First-principles data

The (11-21) face of KAl3SnP4 [P6_3mc] was studied in r2SCAN+rVV10 (remark: may be polar), where its surface energy equals 1.07 J/m².

The (211) surface of Sr2TiTaO6 [I4/m] was studied in r2SCAN+D3, where its surface energy equals 1.70 J/m².

Within r2SCAN+rVV10, the (010) surface of W5Mo [Cmmm] is found to have a surface energy of 3.84 J/m².

The (20-1) face of LuBN2 [P2_1] was studied in r²SCAN, where its surface energy equals 1.56 J/m².

The (120) face of Si2ON2 [Aea2] was studied in r²SCAN, where its surface energy equals 2.58 J/m².

The (113) face of Mg2NiBeGe2 [P-4m2] (no spin) was studied in r²SCAN, where its surface energy equals 1.10 J/m².

Within r²SCAN, the (0001) face of MgTe [P-6m2] (remark: perhaps lowered by a distortion) is found to have a surface energy of 0.01 J/m².

Within r²SCAN, the (0001) face of LiHf3AlC4 [R3m] is found to have a surface energy of 1.73 J/m².

The (01-12) surface of Cu11Zn4GeSe16 [R3m] was studied in r²SCAN, where its surface energy equals 0.44 J/m².

Experimentally, Ag (Fm-3m) has a mean surface energy of 1.14 J/m² (crystal-vapour). The (0001) surface of hcp Ag [P63/mmc] was studied in r²SCAN, where its surface energy equals 0.92 J/m².

Within r²SCAN, the (111) face of LiCuTe [F-43m] is found to have a surface energy of 0.24 J/m².

Within r2SCAN+rVV10, the (111) surface of Na2InAlGe4 [Cc] (remark: may be polar) is found to have a surface energy of 0.79 J/m².

The (01-12) face of Ir3B2 [R-3c] was studied in r²SCAN, where its surface energy equals 1.97 J/m².

The (0001) face of Cr3Tc2C4 [R3m] (no spin) was studied in r²SCAN, where its surface energy equals 3.23 J/m².

The (121) surface of Tl2Ni2O7 [Imma] (no spin) was studied in r2SCAN+U (remark: may be polar), where its surface energy equals 1.23 J/m².

The (001) surface of Zr8Ta3SbO26 [Pnc2] was studied in r²SCAN (remark: may be polar), where its surface energy equals 1.78 J/m².